First-principles data

According to r²SCAN, NaSr3Ta2O9 in P-3m1 has a formation energy of -2.95 eV/atom.